{"formula": "Si4C3Ge", "sg": "Pmm2", "case": "+2% biaxial strain in the (001) plane", "xc": "PBEsol", "remark": "without LO-TO splitting", "highest phonon wavenumber at q = 0 (without LO–TO splitting) [cm-1]": 777}